Simulation summary

Within LAK on r2SCAN geometries, an O atom (bonded to 2 In and 2 Zn; 3.28 Å from the defect) at interstitial H (charge +1; as a hydroxyl; nearest metals Ga at 2.5 Å, In at 2.5 Å, In at 2.6 Å, Ga at 2.7 Å and In at 2.8 Å) in amorphous In-Ga-Zn-O (In:Ga:Zn = 4:2:3) (remark: such values missed their lab check; a learned potential made the glass) is found to have a quadrupole coupling C_Q of ¹⁷O of 1.82 MHz.
YPtSi [Pnma, No. 62] (after r2SCAN structural relaxation, unit cell with b < a < c) was studied in HSE06 + Boltzmann transport with a constant mean free path (remark: the same calculation in r2SCAN missed its lab check; a component's sign depends on the scattering that is assumed; so anisotropic that a polycrystal's value can lie far from the mean), where its ordinary weak-field Hall coefficient at 295 K (negative if electron-like) (field along a) equals 4.76 ×10⁻¹⁰ m³/C, its ordinary weak-field Hall coefficient at 295 K (negative if electron-like) (field along b) equals -0.971 ×10⁻¹⁰ m³/C, its ordinary weak-field Hall coefficient at 295 K (negative if electron-like) (field along c) equals 3.39 ×10⁻¹⁰ m³/C and its ordinary weak-field Hall coefficient at 295 K (negative if electron-like) (averaged over directions) equals 2.39 ×10⁻¹⁰ m³/C.
The band of the antisymmetric N-H stretch of hydrogen-bonded NH2 bonded to Si (6 modes per cell) on β-Si3N4(10-10) with 4.5 NH2 and 4.5 NH per nm² (1.3 nm² cell) was studied in rev-vdW-DF2, where its mean length of the stretching bonds equals 1.025 Å.
Within r2SCAN+rVV10//rev-vdW-DF2, splitting of chemisorbed CHOH into adsorbed HCO and a hydrogen adatom on Al-terminated Al3Ti(110) (remark: not checked against measurements) is found to have a reaction energy (each species adsorbed separately) of -0.62 eV.
an unsupported ZnO(110) film (NaCl structure, Fm-3m, 7 cation layers) (no adsorbates) was studied in HSE06 on r2SCAN+rVV10 geometries (remark: not checked against measurements; it may have no barrier to the lower form; only metastable), where its surface energy (mean of both faces) equals 1.63 J/m2, its energy relative to the bulk wurtzite (P63mc) phase equals 637.8 meV per cation and its magnitude of the difference between its faces' vacuum levels equals 0.00 eV.
the fcc Rh(111) / 7.1 F atoms per nm² / fcc Rh(111) junction (listed from the bottom up, close-packed rows parallel, the two leads aligned) was studied in LAK + Landauer transport (remark: the same calculation in r2SCAN missed its lab check on sharp joins of pure metals; an idealized interface), where its specific resistance equals 0.410 fΩ m², its mean electron reflection probability equals 47.6 % and its Landauer conductance per area equals 1.161 ×10¹⁵ S/m².
the aqueous cleavage of the Si-O bond of Si(OSiH3)2F-OSiH3 (a cluster model of SiO2) by water (helped by ethylenediamine) (3 further explicit waters, etchant at 1 mol/L, associative path) was studied in PBE0-D3(BJ)/SMD//B3LYP-D4 (remark: this method missed its lab check; the change with temperature is unreliable), where its log10 of the Eyring rate per bond in s⁻¹ (80 °C, 1 mol/L of etchant) equals 4.5.
O-site N in amorphous Ga-Zn mixed oxide ([Ga]:[Zn] = 2:1) (at an O site with original Ga–O bond lengths of 1.84, 1.86 and 1.87 Å, EF at the CBM, referenced to ½N2 and ½O2) was studied in HISS (remark: a learned potential made the glass; not checked against measurements, and a related check on crystals missed; a single hole may be bound too weakly; one site in one model), where its formation energy (charge 0) equals 4.70 eV.
A Pt atom (in C2H6Pt; bonded to 2 C, and to 2 Si of the surface) of reacted Pt(MeCp)Me3 (split into C8H13Pt (on Si) and CH3 (on Si)) on pristine p(2×2)-reconstructed Si(100) with buckled dimers (surface coverage 0.85 nm⁻²) was studied in r2SCAN ΔSCF on r2SCAN+rVV10 geometries (remark: its lab check passed, but had no case like this; its calibration, in a metal, may not carry over; other products may be lower; less sure for a transition metal in a compound), where its core-level Pt 4f7/2 binding energy (from the vacuum level of the adsorbate-free surface, calibrated to one measured line) equals 77.82 eV.
monoclinic (P21/c) ZrO2 with Ge on 18.8% of the cation sites (stress-free, one quasi-random Zr26Ge6O64 cell) was studied in r²SCAN (remark: the monoclinic phase is strongly distorted), where its mean static permittivity (at fixed strain) equals 19.7, its lowest principal static permittivity (at fixed strain) equals 16.1, its middle principal static permittivity (at fixed strain) equals 19.6 and its highest principal static permittivity (at fixed strain) equals 23.6.
a two-atom system of uncharged Te and Os in free space (lowest electronic state found, unrestricted calculation) was studied in scalar-relativistic CCSD(T) (remark: unlike r2SCAN's), where its net number of unpaired spins (1.8 Å apart) equals 0.00 and its net number of unpaired spins (2 Å apart) equals 4.
Within PBE0-D3(BJ)//ωB97X-D3(BJ), gaseous Ru(NMe2)2 (name: bis(dimethylamido)ruthenium) (remark: not checked against measurements) is found to have a vertical ionization energy of 6.51 eV, an adiabatic ionization energy of 6.29 eV and a vertical electron affinity of 0.49 eV.